When the reaction Hf(NMe2)4 → C8H23HfN4* + H* (by C-H scission, on the surface's metal atoms; Hf(NMe2)4 = tetrakis(dimethylamido)hafnium) at a full inhibitor layer of aniline (bound by aniline → C6H6N* + ½ H2; 4.0 per nm²) on (2×2) oxygen-covered Ru(0001) surface (¼ ML in threefold hcp sites) (slab cell with a surface area of 1.76 nm²) is calculated with r2SCAN+rVV10 (remark: not checked against measurements), the transition-state level, with the zero of energy at the separated reactants is 0.79 eV, the activation energy from the adsorbed state is 1.51 eV and the inhibitor-induced shift in transition-state energy (inhibited minus uninhibited surface, each at its best site) is 3.33 eV.
When the reaction Ru(chd)(CO)3 → Ru(chd)(CO)2* + CO* (Ru(chd)(CO)3 = tricarbonyl(1,3-cyclohexadiene)ruthenium) at a full inhibitor layer of aniline (bound by aniline → C6H6N* + ½ H2; 4.5 per nm²), less one molecule per cell, on bare TiN(100) (1.78 nm² cell, gas at 10 Pa) is calculated with transition-state theory on optB88-vdW//r2SCAN+rVV10 (remark: not checked against measurements; a higher saddle may lie on the way; no saddle was found; the products lie above the transition state; with estimated vibrations), the log10(forward TOF / s⁻¹) at 250 °C, without the back reaction is -2.2.
When the reaction Hf(NEtMe)4 → C12H31HfN4* + H* (by C-H scission; Hf(NEtMe)4 = tetrakis(ethylmethylamido)hafnium) at a full inhibitor layer of aniline (bound by aniline → C6H6N* + ½ H2; 2.7 per nm²) on pristine W(110) (at a gas pressure of 10 Pa, in a 1.48 nm² simulation cell) is calculated with transition-state theory on optB88-vdW//r2SCAN+rVV10 (remark: not checked against measurements; with estimated vibrations), the log10 of the first-order rate constant for reaction of the adsorbed species, in s⁻¹, at 250 °C is 1.5.
When the reaction Ru(tmm)(CO)3 → Ru(tmm)(CO)2* + CO (Ru(tmm)(CO)3 = tricarbonyl(trimethylenemethane)ruthenium) on α-cristobalite SiO2(101) with 4.9 single silanols per nm² (1.63 nm² cell, gas at 10 Pa) is calculated with transition-state theory on optB88-vdW//r2SCAN+rVV10 (remark: r2SCAN+rVV10 missed its lab check on sticking probabilities; a lower path may exist), the log10 of the net turnover frequency in s⁻¹ at 150 °C, neglecting competing reactions is -11.4, the log10 of the net turnover frequency in s⁻¹ at 250 °C, neglecting competing reactions is -9.3, the log10 of the net turnover frequency in s⁻¹ at 350 °C, neglecting competing reactions is -7.7 and the log10 of the net turnover frequency in s⁻¹ at 450 °C, neglecting competing reactions is -6.6.
We ran transition-state theory on rev-vdW-DF2//r2SCAN+rVV10 on the reaction [C6H6N]* + InMe3 → Me* + [C6H6N]InMe2 (InMe3 = trimethylindium) at a full inhibitor layer of aniline (bound by aniline + OH* → C6H6N* + H2O; 4.2 per nm²), less one molecule per cell, on amorphous HfO2 film surface with an areal OH density of 6.7/nm² (at a gas pressure of 10 Pa, in a 1.19 nm² simulation cell) (remark: not checked against measurements; from a constrained structure, not a true saddle; one patch of a glass that a learned potential made; the products lie above the transition state; with estimated vibrations) and found that its log10 of the first-order rate constant for reaction of the adsorbed species, in s⁻¹, at 250 °C is -0.3.
When RuO4 adsorbed on a full inhibitor layer of butyl(dimethylamino)dimethylsilane (bound by SiMe2(nBu)(NMe2) → SiC8H20N* + ½ H2; 1.3 per nm²) on pristine Cu(111) (slab cell with a surface area of 1.48 nm²) is calculated with optB88-vdW//r2SCAN+rVV10 (remark: not checked against measurements), the energy of molecular adsorption, with negative values meaning bound is -3.20 eV.
When MoOCl4 adsorbed on 2×1 reconstruction of Si(100) with one OH and one H coadsorbed on each dimer and OH at the same end of every dimer in a row (slab cell with a surface area of 1.18 nm²) is calculated with transition-state theory on optB88-vdW//r2SCAN+rVV10 (remark: not checked against measurements; an electron probably moves on adsorption), the Arrhenius desorption activation energy of the intact molecule at 250 °C is 1.21 eV, the log10(k_des/s⁻¹) for molecular desorption at 150 °C is 2.6, the log10(k_des/s⁻¹) for molecular desorption at 250 °C is 5.3, the log10(k_des/s⁻¹) for molecular desorption at 350 °C is 7.2 and the log10(k_des/s⁻¹) for molecular desorption at 450 °C is 8.5.
We ran optB88-vdW//r2SCAN+rVV10 on the reaction N-H* + SiCl4 → N-SiCl3* + HCl on amorphous Si3N4 with 4.3 NH2 and 4.3 NH per nm² (1.16 nm² cell) (remark: r2SCAN+rVV10 missed its lab check on barriers; a lower path may exist; an adduct forms first, over the path's highest saddle; its edge-sharing tetrahedra may be unusually reactive; one patch of a glass that a learned potential made; the slab has a lower form) and found that its transition-state energy (relative to the separated reactants, after an earlier step) is -0.51 eV and its transition-state energy of an earlier step on adsorption (relative to the separated reactants) is -0.35 eV.
When tricarbonyl(trimethylenemethane)ruthenium adsorbed on a full inhibitor layer of acetylacetone (enol) (bound by Hacac + OH* → C5H7O2* + H2O; 2.5 per nm²) on disordered RuO2 layer on Ru(0001), with 3.8 OH per nm² (a model of ruthenium's native oxide) (1.57 nm² cell, gas at 10 Pa) is calculated with transition-state theory on r2SCAN+rVV10 (remark: not checked against measurements; one patch of a glass that a learned potential made; with estimated vibrations), the log10 θeq of the intact molecule at 250 °C, neglecting reactions is -5.0.
We ran transition-state theory on r2SCAN+rVV10 on the reaction O-H* + MoO2(acac)2 → O-MoO2(acac)* + Hacac (MoO2(acac)2 = bis(acetylacetonato)dioxomolybdenum) at a full inhibitor layer of bis(dimethylamino)dimethylsilane (bound by SiMe2(NMe2)2 + H* → SiC4H12N* + C2H7N; 1.8 per nm²) on amorphous Al2O3 film surface with an areal OH density of 7.2/nm² (at a gas pressure of 10 Pa, in a 1.11 nm² simulation cell) (remark: not checked against measurements; one patch of a glass that a learned potential made; the slab has a lower form; with estimated vibrations) and found that its Arrhenius activation energy for desorption of the gaseous product at 250 °C is 0.53 eV, its log10 of the attempt frequency for desorption of the volatile product in s⁻¹ at 250 °C is 17.9 and its log10 of the rate coefficient for desorption of the gaseous product in s⁻¹ at 250 °C is 12.8.
We ran r2SCAN+rVV10 on the reaction Ru(CO)3(chd·H)* + H2 → Ru(CO)2(chd·H)(H2)* + CO on amorphous TiO2 with 4.1 OH per nm², carrying the product of O-H* + Ru(chd)(CO)3 → O-Ru(CO)3(chd·H)* (slab cell with a surface area of 1.46 nm²) (remark: one patch of a glass that a learned potential made) and found that its Ru–H bond length of the newly formed bond in the product is 1.81 Å.